{"compound": "a-InGaZnO₄ (low density, 5.53 g/cc)", "system": "In atom (bonded to 5 O at 2.07 to 2.28 Å), quenched sample no. 8, free of defects", "method": "r2SCAN meta-GGA", "remark": "such values missed their lab check, which had only other elements; a learned potential made the glass", "¹¹⁵In NQCC (C_Q) [MHz]": -253, "quadrupole asymmetry parameter η": 0.78}